DFT results

compound, system, theory, remark, specific resistance added to the clean boundary's [fΩ m²], specific resistance [fΩ m²], mean electron reflection probability [%], Landauer conductance per area [×10¹⁵ S/m²]
Σ9 (221) symmetric tilt grain boundary about the [11̄0] axis in CsCl-type NiAl with W in place of Al, areal solute density 4.06 atoms/nm², r2SCAN + Landauer transport, this method missed its lab check on pure metals' clean boundaries; a lower structure may exist; may not be converged, 0.42, 1.54, 61.9, 0.4030
Ta at the Σ3 [11̄0] symmetric tilt grain boundary with (111) boundary plane in bcc W, "W-site substitution, solute areal density 2.87 nm⁻²", r2SCAN + Landauer transport, this method missed its lab check on pure metals' clean boundaries; the functionals differ widely on the added resistance; may not be converged, -0.030, 1.44, 54.9, 0.3810